DFT results

Formula	Symmetry	System	Theory	Result
Pt-Ga compound Pt2Ga	Pmma	(100) face	r2SCAN	workfunction 4.98 eV
silver copper indium selenide AgCu3In4Se8	P1	-	HSE06	calculated band gap 0.80 eV